compound & space group & theory & result \\
\hline
Ti5VCN5 & P3m1 & r²SCAN+D3(BJ)-ATM & DOS near EF (about ±0.4 eV) 0.427 states/eV per atom \\
Fe4SbAs & Imma & WC & DOS near EF (about ±0.4 eV) 0.970 states/eV per atom; spin polarization near the Fermi level -23.08 %; max. atomic spin moment ms 2.457 Bohr magnetons \\
cubic CuAl2O4 (copper aluminate) & Fd-3m, no. 227 & PBEsol+D3 & DOS near EF (about ±0.4 eV) 0.490 states/eV per atom; spin polarization near the Fermi level -67.74 %; max. atomic spin moment ms 0.629 Bohr magnetons \\
monoclinic NbMo5 & P2/m, no. 10 & MS-B86bl & DOS near EF (about ±0.4 eV) 0.536 states/eV per atom \\